Crystal	Symmetry	Theory	Shear modulus G [GPa]	Elastic modulus (E) [GPa]
IrMoSb$_4$C$_6$O$_6$F$_{26}$	No. 1	r2SCAN+rVV10	8	20
LaAuTe$_2$	No. 57	r²SCAN	19	51
Mn2Pt5Ge	Pbam	r²SCAN	72	193
rock-salt BaTe	Fm-3m	r2SCAN+rVV10	19	47